Computed values

compound & case & theory & remark & result \\
\hline
Si(111), with one H on each top Si atom & etch step (*Si)SiHCl2 + HF(g) + H2O(g) → *SiH + H2O(g) + SiHCl2F(g) (HF breaking the last Si-Si back bond, with H2O as the proton's relay), 1.15 nm² cell & r2SCAN+rVV10 & its k-points omit Γ, so the gap may be too wide & energy of the highest occupied state of the initial slab, referenced to vacuum -5.32 eV; vacuum-aligned LUMO level of the starting slab -3.88 eV; highest occupied energy level of the slab relative to vacuum after the reaction step and removal of any gaseous product -5.05 eV \\
OH-terminated SiO2(101) (α-cristobalite, single silanols, 4.9 OH nm⁻²) & etch step (*O)3ZrF + HCl(g) → (*O)2ZrClF···*OH (HCl adding across the Zr-O back bond; Zr in place of the reacting Si atom), 1.63 nm² cell & r2SCAN+rVV10 & - & energy of the highest occupied state of the initial slab, referenced to vacuum -8.23 eV; vacuum-aligned LUMO level of the starting slab -1.77 eV; change in outward dipole moment per cell from the initial surface to the transition state -0.08 e Å \\